Simulation summary

compound, case, theory, remark, result
bare Ir(111), "Ru atom (bonded to 6 C, and to 4 Ir of the surface) of intact adsorbed RuCp2, coverage 0.98 per nm²", r2SCAN on r2SCAN+rVV10 geometries, "partly dissociated, with a bond stretched by over 18%; at best metastable, as a reacted form is lower", "Bader charge on Ru in the ground state 0.54 e; Bader charge on Ru in the core-hole state, including the charge of the hole 0.18 e; adsorbate Bader electron gain in the core-hole state (overstates charge transfer) 1.14"
Ru atom dissolved interstitially in amorphous La2Hf2O7, "in the 0 charge state, mean over the most stable site of each cell", DFT (r2SCAN), a learned potential made the glass, Bader charge of Ru 0.15 e; net magnetic moment (spin) 0.0 μ_B
Ru(0001) surface with a 1/4 ML p(2×2) oxygen adlayer in hcp hollow sites, "surface Ru atom (bonded to O and 9 Ru, and to 2 C and Co of the adsorbate; 1.0 Å below the adsorbate-free surface's top heavy atom; one of 3 alike) beside intact adsorbed Co(CO)3(NO), surface concentration Γ = 0.99 nm⁻²", r2SCAN on r2SCAN+rVV10 geometries, -, "Bader charge on Ru in the ground state 0.37 e; Bader charge on Ru in the core-hole state, including the charge of the hole 0.04 e"
hydroxylated α-Al2O3(0001) slab carrying 15.3 bridging OH groups per square nanometer of surface, "Ru atom (in a molecule with no bond to the surface; bonded to 7 C) of intact adsorbed tricarbonyl(1,3-cyclohexadiene)ruthenium, surface concentration Γ = 0.73 nm⁻²", r2SCAN on r2SCAN+rVV10 geometries, -, "Bader charge on Ru in the ground state 0.71 e; Bader charge on Ru in the core-hole state, including the charge of the hole 0.34 e; adsorbate Bader electron gain in the core-hole state (overstates charge transfer) 0.06"
clean Co(0001) surface, "Ru atom (bonded to 8 C, and to 3 Co of the surface) of intact adsorbed (benzene)(1,3-cyclohexadiene)ruthenium, surface concentration Γ = 1.19 nm⁻²", r2SCAN on r2SCAN+rVV10 geometries, "partly dissociated, with a bond stretched by over 18%", "Bader charge on Ru in the ground state 0.47 e; Bader charge on Ru in the core-hole state, including the charge of the hole 0.12 e; adsorbate Bader electron gain in the core-hole state (overstates charge transfer) 0.96"